DFT results

r2SCAN meta-GGA run on K2Li4SbAs in Pmm2, +2.25% biaxial strain in the (001) plane finished: median optical excitation energy = 3.912 eV, elastic strain energy = 3.125 meV/atom, average in-plane stress (σxx + σyy)/2 (tensile > 0) = 1.075 GPa
DFT (PBEsol) run on chalcopyrite ZnSnP₂ in I-42d, +2% biaxial strain in the (001) plane, other dimensions held finished: median optical excitation energy = 3.539 eV, elastic strain energy = 8.368 meV/atom, average in-plane stress (σxx + σyy)/2 (tensile > 0) = 2.978 GPa
r²SCAN+D3(BJ) run on Ga5H9 in I4mm, at 2 GPa finished: median optical excitation energy = 5.047 eV
r2SCAN meta-GGA run on HgZn₅S₅Se in P3m1, -2.4% uniaxial strain along [0001], other dimensions held finished: median optical excitation energy = 6.431 eV, elastic strain energy = 5.807 meV/atom, uniaxial stress (+ tensile, − compressive) = -3.547 GPa
r2SCAN meta-GGA run on Cu2ZnSiSe4 in Pmn21 finished: median optical excitation energy = 5.095 eV
r2SCAN meta-GGA run on Ti2PtNiSi2 in R3m, -1.2% uniaxial strain along [11-20] finished: median optical excitation energy = 2.978 eV, elastic strain energy = 1.661 meV/atom, uniaxial stress (+ tensile, − compressive) = -2.659 GPa
r2SCAN meta-GGA run on K₂SBr₃F₃ in Fmm2 finished: median optical excitation energy = 4.371 eV
r2SCAN meta-GGA run on KNaCu2C4 in P4/mmm finished: median optical excitation energy = 4.333 eV
r²SCAN+D3(BJ) run on SiH4 in C2/c, at 8 GPa finished: median optical excitation energy = 8.587 eV
r2SCAN meta-GGA run on BeCu₂GeS₄ in I-4 finished: median optical excitation energy = 5.455 eV
r2SCAN meta-GGA run on Ga₇P₂As₃Sb₂ in Cm, at 2 GPa finished: median optical excitation energy = 4.200 eV
G0W0+BSE run on InNbO₄ in P2/c, +0.5% uniaxial strain along [010] finished: median optical excitation energy = 8.167 eV
SCAN run on TlSe-type InTe finished: median optical excitation energy = 3.141 eV
DFT-LDA run on AuS2Cl in C2221 finished: median optical excitation energy = 2.242 eV
DD-r²SCANH run on SiCl4 in I-43m, at 1 GPa (remark: doubtful: the result may owe much to the strain of another method's geometry) finished: median optical excitation energy = 14.74 eV
BEEF-vdW run on Cd₃SnSi₂O₈ in C2/m finished: median optical excitation energy = 6.654 eV